Simulation summary

According to r2SCAN+rVV10, H2 adsorbed on a full inhibitor layer of 2,2,6,6-tetramethyl-3,5-heptanedione (enol) (bound by Hthd → C11H19O2* + ½ H2; 1.3 per nm²) on bare Mo(110) (1.54 nm² cell) (remark: a bond of the adsorbed molecule is much longer than in the gas) has a d_min(H_molecule–Mo_surface) of 1.85 Å, a maximum H–H bond extension Δr/r_0 in the molecule on adsorption of 23 % and a net Bader charge of the adsorbed molecule of -0.24 e.